{"compound": "a-InGaZnO (In:Ga:Zn = 1:3:6)", "system": "O atom (bonded to 1 Ga and 2 Zn at 1.83 to 1.98 Å), quenched structure 4, no defects", "method": "r2SCAN with semicore states", "remark": "such values missed their lab check; a learned potential made the glass", "¹⁷O C_Q [MHz]": 5.79}
{"compound": "gaseous Mo(CO)5(PMe3)⁺", "system": "doublet, cation of: pentacarbonyl(trimethylphosphine)molybdenum", "method": "ωB97X-D3(BJ)", "Hirshfeld charge of the molybdenum atom [e]": 0.26, "lowest Hirshfeld charge on any carbonyl ligand [e]": 0.06, "most positive stockholder (Hirshfeld) charge on a single carbon monoxide ligand [e]": 0.09, "Hirshfeld charge on the trimethylphosphine ligand [e]": 0.42, "Mo Hirshfeld spin population": 0.69, "minimum stockholder (Hirshfeld) spin population summed over C and O of one carbonyl ligand": 0.05}
{"compound": "reaction Mo((CH3)3CN)2(N(CH3)2)2* → Mo((CH3)3CN)2(N(CH3)2)* + N(CH3)2* on Mo(110) precovered with 3.4 C2H5 per nm²", "system": "supercell area of 1.75 nm²", "method": "rev-vdW-DF2", "remark": "this method missed its lab check on clean surfaces' barriers; the barrier may be too high, as the path starts above the reactants' lowest state", "E_TS − E(gas-phase reactant) [eV]": -1.79, "ΔE_TS relative to the clean surface (gas-phase reference for both) [eV]": 2.17}
{"compound": "elementary step NiCl2* + SiI3* → NiCl* + SiClI3* on Ni/Si-terminated NiSi(111)", "method": "rev-vdW-DF2", "remark": "this method puts whole depositions too far uphill", "reaction energy E_rxn, non-interacting separate adsorbates [eV]": 1.02}
{"compound": "amorphous Si3N4 with 4.3 NH2 and 4.3 NH per nm²", "system": "Si atom (bonded to 3 Cl and Si, and to N of the surface) of intact adsorbed Si2Cl6, coverage 0.86 per nm²", "method": "HSE06 ΔSCF on r2SCAN+rVV10 geometries", "remark": "its lab check passed, but had no case like this; one small patch, and a learned potential made the glass; the surface is metastable, as it has a lower form", "Si 2p3/2 core-electron binding energy (CEBE) from the adsorbate-free substrate's vacuum level on a scale anchored to one measured line [eV]": 106.77, "Si 2p3/2 BE shift from the substrate signal [eV]": 1.50}
{"compound": "ZrO2", "space_group": "Pca21, #29", "system": "oxygen-site sulfur, site 4a, local environment Zr: 3, O: 1, mean bond length at the site 2.23 Å", "method": "r2SCAN with HSE06 band edges", "remark": "a further charge may be stable", "maximum stable charge state [e]": 4, "lowest stable net charge [e]": 0.00}
{"compound": "Mo(CO)(NO)⁺ + CO + 2e⁻ channel in electron ionization of gas-phase Mo(CO)2(NO)", "method": "PBE0-D3(BJ)//ωB97X-D3(BJ)", "remark": "not checked against measurements", "thermochemical threshold E_th(0 K) [eV]": 8.97}
{"compound": "gas-phase dissociation SiCpMe3 → SiMe3 + Cp", "method": "r2SCAN-D4//ωB97X-D3(BJ)", "remark": "not checked against measurements", "bond dissociation energy D_0 [eV]": 2.96}
{"compound": "clean (110) surface of tungsten", "system": "reaction [S]* + HfCp(NMe2)3 → NMe2* + [S]Hf(C5H5)(NMe2)2* (HfCp(NMe2)3 = (cyclopentadienyl)tris(dimethylamido)hafnium) at a full inhibitor layer of butanethiol (bound by BuSH → C4H9* + S* + ½ H2; 2.7 per nm²), surface cell area 1.48 nm²", "method": "optB88-vdW//r2SCAN+rVV10", "remark": "not checked against measurements", "energy of the adsorbed products relative to the separated reactants [eV]": 0.12, "net reaction energy with reactants and products at infinite separation [eV]": 2.95}
{"compound": "C on S's site beside C on S's site in the same plane in free-standing monolayer 2H-MoS2", "method": "dielectric-dependent range-separated hybrid r2SCAN", "remark": "such values missed their lab check", "charge-state transition level (0/+) referenced to the VBM [eV]": 0.15, "charge-state transition level (0/+) under the CBM [eV]": 2.60, "(+1/0) charge transition level relative to the vacuum level [eV]": -6.51, "charge-state transition level (-/0) referenced to the VBM [eV]": 1.69, "charge-state transition level (-/0) under the CBM [eV]": 1.06, "(0/-1) charge transition level relative to the vacuum level [eV]": -4.97}
{"compound": "atomic I adlayer on Hf/N-terminated HfN(100)", "system": "supercell area of 1.03 nm²", "method": "r2SCAN+rVV10//rev-vdW-DF2", "remark": "not checked against measurements; the program warned about an electronic state", "integral formation energy per adsorbate at 1.0 nm⁻², referred to gaseous I2 [eV]": -3.01, "integral formation energy per adsorbate at 1.9 nm⁻², referred to gaseous I2 [eV]": -2.91, "integral formation energy per adsorbate at 2.9 nm⁻², referred to gaseous I2 [eV]": -2.83, "integral formation energy per adsorbate at 3.9 nm⁻², referred to gaseous I2 [eV]": -2.78, "integral formation energy per adsorbate at 4.9 nm⁻², referred to gaseous I2 [eV]": -2.76, "integral formation energy per adsorbate at 5.8 nm⁻², referred to gaseous I2 [eV]": -2.59}
{"compound": "Al2Pt", "space_group": "Fm-3m, #225", "system": "(311)-oriented surface, outer planes as cut: Al/Al/Pt/Al at depths of 0.0/0.9/1.3/1.8 Å", "method": "rev-vdW-DF2", "remark": "not checked against measurements", "electron work function [eV]": 4.2}